DFT results

Formula & Space group & Case & Theory & Remark & Result \\
\hline
SrNbNO2 & No. 108 & - & RPA@r2SCAN & - & enthalpy of formation -2.45 eV atom⁻¹ \\
hexagonal ScRuSi & - & - & LDA & - & volume per atom 14.7 Å³ per atom \\
K2NaNbSe4 & No. 121 & (001) slab, 10.9 Å thin film & HISS & - & electron affinity χ 3.53 eV \\
SnPtO4 & - & neutral Sn vacancy in a sheet, 36-atom cell & r2SCAN+D3(BJ)-ATM & - & electron affinity χ 7.41 eV \\
rock salt lead(II) selenide & - & neutral Se-site vacancy, 32-atom simulation cell & BEEF-vdW & doubtful & net spin magnetization integrated over the cell 0.155 μB; maximum spin magnetic moment on a single atom 0.007 μB \\
Ge5S2Se2Te & No. 160 & (11-20) slab, 3.9 Å thin film & r2SCAN & - & ionization energy 5.11 eV \\
Ti5Te4 & No. 87 & Ti-site Ce (12-fold site), 1/15 substitution & HSE06 & - & D(E) averaged from about 0.4 eV below to about 0.4 eV above EF 0.522 states/eV per atom \\
Ca2RhPt3Si4 & No. 21 & Si-site As (site 3 of 3), 1/12 substitution & HSE06 & - & D(E) averaged from about 0.4 eV below to about 0.4 eV above EF 0.291 states/eV per atom \\
HfCr3C2N2 & No. 2 & - & HSE06 & - & calculated bandgap energy 0.00 eV \\
TiMnGaC & P63mc & (10-10) surface, 5.1 Å film & PBEsol & - & D(E) averaged from about 0.2 eV below to about 0.2 eV above EF 0.782 states/eV per atom; spin polarisation in the vicinity of the Fermi level 8.33 % \\
Mg4Pt3 & R-3m & - & GAM & - & volume per atom 18.5 Å³ per atom \\
Ni3CuO & No. 221 & Cu-site Ag, 1/8 substitution & r2SCAN+rVV10 & - & D(E) averaged from about 0.4 eV below to about 0.4 eV above EF 1.013 states/eV per atom \\